Computed values

Compound, Space group, Case, Method, Remark, Surface formation energy [J/m²]
TiMnLiO4, No. 95, (001) surface, r2SCAN meta-GGA, may be polar, 0.90